r2SCAN run on Th₃ScN (No. 221) finished: ρ = 9.81 g/cm^3, energy above the convex hull of competing phases = 201 meV/atom, E_coh = 6.00 eV per atom, Fermi-level density of states = 1.14 per eV per atom
r2SCANh run on Sr₁₆AlGe₇O₃₂ (No. 1) finished: volume = 14.8 Å³ per atom
the study of doping limits (r2SCAN+rVV10, against HSE06's band edges) run on Cu₂ZnSiTeS₃ (No. 1) finished: p-type dopability limit above the valence band edge = 0.33 eV, n-type doping limit below the conduction band minimum = 1.32 eV, lower of the n-type and p-type doping limits = 0.33 eV
r2SCAN+rVV10 run on InSbTe₃ (No. 11), (001) surface plane finished: E_surf = 0.16 J m⁻²
r2SCAN run on PbHo₂Te₄ (No. 10), (001) surface plane (remark: 4f levels left out) finished: ionization potential = 4.52 eV
r2SCAN run on Sr₃Sc₂O₅Se (No. 123) finished: formation energy = -3.27 eV per atom
r2SCAN+rVV10 run on Rb4MgCl6 (R-3c), (12-32) surface finished: E_surf = 0.31 J m⁻²
r2SCAN+U run on Ba₄Mn₃O₁₀ (No. 64) finished: Wulff shape elongation = 1.03, Wulff shape flatness = 1.211, dominant facet family's share of the equilibrium crystal shape (ECS) area = 42 %, area-averaged γ of the equilibrium crystal shape (ECS) = 0.86 J m⁻², formation energy of a 5 nm nanoparticle = -2.505 eV per atom, degree of sphericity of the equilibrium crystal habit = 0.89
BEEF-vdW, on RPBE's structures run on L21 YAg₂In, (110) surface plane finished: O adsorption energy (BEEF-vdW) = -1.02 eV
DD-r2SCANH with spin-orbit coupling run on barium zirconium oxide (No. 194) finished: calculated band gap = 5.62 eV; vs experiment: BaZrO3 (cubic perovskite, Pm-3m): band gap = 5.3 eV
r2SCAN run on Ce2Ru3Ir3B4 (P6/mmm), (10-10) surface finished: E_surf = 2.32 J m⁻²
r2SCAN run on Li3TaO4 (P2/c) finished: ρ = 5.93 g/cm^3, energy above the convex hull of competing phases = -25 meV/atom, E_coh = 5.72 eV per atom